* ordered Hg$_{2}$Sn$_{0.5}$Ge$_{0.5}$Se$_{4}$ (space group C2), neutral Hg on the Se site (HgSe) (site 2 of 4), 28-atom host supercell, chemical potentials taken from the elemental phases: PBE ΔE$_{f}$ 1.10 eV
* TaHfN$_{2}$ (space group P-6m2), neutral Hf on the Ta site (HfTa), 36-atom host supercell, chemical potentials taken from the elemental phases: PBE (remark: doubtful) ΔE$_{f}$ -1.31 eV
* ordered Mg$_{0.5}$Zn$_{0.5}$O (space group P3m1), neutral Zn vacancy defect (VZn), 36-atom host supercell, chemical potentials taken from the elemental phases: MACE-MPA-0 (machine-learned potential) ΔE$_{f}$ 4.13 eV
* HfNBr, neutral N vacancy defect (VN) in a sheet, 24-atom host supercell, chemical potentials taken from the elemental phases: SevenNet-l3i5 (machine-learned potential) ΔE$_{f}$ 4.35 eV
* CsCl-type CsI, neutral Cs self-interstitial ($\mathrm{Cs_{i}}$), 32-atom cell, Cs-rich growth conditions: PBE+D3(BJ) (remark: doubtful: it includes the strain energy of another functional's geometry) ΔE$_{f}$ 2.07 eV
* hexagonal close-packed Ti, neutral single vacancy (VTi), 36-atom host supercell, chemical potentials taken from the elemental phases: r2SCAN ΔE$_{f}$ 2.35 eV [experimental value: Ti (P63/mmc): vacancy formation energy 1.27 eV]
* ordered Sn$_{0.2}$Ge$_{0.8}$ (space group Cm), neutral Ge vacancy defect (VGe) (site 5 of 5), 30-atom cell, Ge-rich growth conditions: PBE (remark: doubtful: it includes the strain energy of another functional's geometry) ΔE$_{f}$ 1.51 eV
* Cs2RbAgF6 (space group Fm-3m), neutral Ag vacancy, 40-atom cell, from the pure elements: PBEsol (remark: doubtful) ΔE$_{f}$ 4.79 eV
* Ge$_{4}$Si$_{3}$C (space group R3m), neutral Ge vacancy defect (VGe) (site 4 of 4), 32-atom host supercell, chemical potentials taken from the elemental phases: r2SCAN ΔE$_{f}$ 2.16 eV
* Ge3SiO8 (space group P2), neutral Ge vacancy (site 2 of 3), 24-atom cell, from the pure elements: MACE-MPA-0+D3(BJ) (machine-learned potential) ΔE$_{f}$ 10.42 eV
* NiAs-type CuSn, neutral O interstitial defect ($\mathrm{O_{i}}$), 32-atom cell, Cu-rich growth conditions: PBE+D3(BJ) (remark: doubtful: it includes the strain energy of another functional's geometry) ΔE$_{f}$ 0.00 eV
* La3YO6 (space group Pm), neutral La vacancy (site 3 of 3), 30-atom cell, from the pure elements: PBE ΔE$_{f}$ 12.06 eV
* ordered Sn$_{0.125}$Ge$_{0.4375}$Si$_{0.4375}$ (space group C2), neutral Ge vacancy defect (VGe) (site 4 of 4), 32-atom host supercell, chemical potentials taken from the elemental phases: PBEsol (remark: doubtful) ΔE$_{f}$ 2.01 eV
* ordered Hf$_{0.5}$Zr$_{0.5}$SiO$_{4}$ (space group I-4m2), neutral O vacancy defect (VO) (site 1 of 2), 36-atom host supercell, chemical potentials taken from the elemental phases: SevenNet-l3i5+D3(BJ) (machine-learned potential) ΔE$_{f}$ 5.63 eV
* Al3SbP2 (space group Cc), neutral Sb vacancy, 36-atom cell, from the pure elements: r2SCAN ΔE$_{f}$ 3.69 eV
* AlB2-type TaB$_{2}$ (space group P6/mmm), neutral O interstitial defect ($\mathrm{O_{i}}$), 24-atom cell, B-rich growth conditions: PBEsol (remark: doubtful) ΔE$_{f}$ 2.41 eV
* Ca6O4SeS (space group P-3m1), neutral O vacancy (site 2 of 2), 36-atom cell, from the pure elements: SevenNet-l3i5 (machine-learned potential) ΔE$_{f}$ 6.98 eV
* BN (space group Fmm2), neutral Li interstitial defect ($\mathrm{Li_{i}}$), 24-atom cell, N-rich growth conditions: LDA (remark: doubtful: it includes the strain energy of another functional's geometry) ΔE$_{f}$ 1.29 eV
* Nb$_{2}$TaTiN$_{4}$ (space group P3m1), neutral Ti vacancy defect (VTi), +1.5% biaxial (0001) strain, 32-atom supercell, elemental reference states: PBE (remark: doubtful: it includes the strain energy of another functional's geometry) ΔE$_{f}$ 2.76 eV
* Ag$_{3}$Ca$_{3}$As$_{2}$P (space group P31m), neutral Ag on the Ca site (AgCa), 27-atom host supercell, chemical potentials taken from the elemental phases: SevenNet-l3i5 (machine-learned potential) ΔE$_{f}$ 2.80 eV
* zinc-blende ZnS (space group F-43m), neutral H interstitial, 32-atom cell, Zn-rich: SevenNet-l3i5 (machine-learned potential) ΔE$_{f}$ 1.07 eV
* ordered Mg$_{0.5}$Cd$_{0.25}$Zn$_{0.25}$O (space group P3m1), neutral Cd vacancy defect (VCd), 32-atom host supercell, chemical potentials taken from the elemental phases: PBEsol ΔE$_{f}$ 4.87 eV
* AlGa$_{2}$PSb$_{2}$ (space group P3m1), neutral Al vacancy defect (VAl), 24-atom host supercell, chemical potentials taken from the elemental phases: r2SCAN ΔE$_{f}$ 2.40 eV
* monoclinic HfO$_{2}$ (space group P2$_{1}$/c), neutral Li interstitial defect ($\mathrm{Li_{i}}$), 24-atom host supercell, chemical potentials taken from the elemental phases: SevenNet-0+D3(BJ) (machine-learned potential) ΔE$_{f}$ 0.74 eV
* MgZn4O5 (space group Cm), neutral Zn vacancy (site 1 of 4), 30-atom cell, from the pure elements: MACE-MPA-0 (machine-learned potential) ΔE$_{f}$ 4.54 eV
* MoWCSi (space group P3m1), neutral W vacancy defect (VW), 36-atom host supercell, chemical potentials taken from the elemental phases: r2SCAN ΔE$_{f}$ 3.08 eV
* 2H-SiC (space group P6$_{3}$mc), neutral C on the Si site (CSi), 36-atom cell, Si-rich growth conditions: RPBE (remark: doubtful: it includes the strain energy of another functional's geometry) ΔE$_{f}$ 4.03 eV
* TiZr2N3 (space group P-3m1), neutral Zr vacancy, 24-atom cell, from the pure elements: optB88-vdW (remark: doubtful: it includes the strain energy of another functional's geometry) ΔE$_{f}$ 3.10 eV
* ordered MoS$_{0.5}$Se$_{1.5}$ (space group P3m1), neutral S vacancy defect (VS), 24-atom host supercell, chemical potentials taken from the elemental phases: PBE+D3(BJ) ΔE$_{f}$ 3.60 eV
* In2PAs (space group P-4m2), neutral In-on-P antisite, 32-atom cell, from the pure elements: PET-MAD-S 1.6 (machine-learned potential) ΔE$_{f}$ 2.42 eV
* W2B (space group I4/mcm), neutral H interstitial, 24-atom cell, B-rich: PBE (remark: doubtful: it includes the strain energy of another functional's geometry) ΔE$_{f}$ 0.86 eV
* rocksalt RbBr (space group Fm-3m), neutral H interstitial defect ($\mathrm{H_{i}}$), 32-atom cell, Br-rich growth conditions: PBEsol ΔE$_{f}$ 2.16 eV